First-principles data

Crystal; Space group; Functional; Hole mass (harmonic mean over directions) [m_e]
Zn3Cd3Te4Se2; Cm; GGA-PBEsol; 0.142